First-principles data

Calculations on Sc<sub>2</sub>C(01-11) [P-3m1]/SiB<sub>3</sub>(010) [Imma] with r²SCAN+rVV10 yield a smallest cross-interface atomic separation of 1.74 Å and an interface dipole Δ of -1.95 eV.

Calculations on Mo<sub>2</sub>C(010) [Pbcn]/Li<sub>3</sub>Sb(111) [Fm-3m] with r²SCAN+rVV10 yield a smallest cross-interface atomic separation of 2.02 Å.

With r²SCAN+rVV10, we obtain for Fm-3m LiF(100) on Cmc21 SrBi2Ta2O9(100) a smallest cross-interface atomic separation of 1.97 Å.

With r²SCAN+rVV10, we obtain for Cs<sub>2</sub>O(0001) [R-3m]/BeSe(111)A [F-43m], coincidence cell 2 a smallest cross-interface atomic separation of 3.68 Å.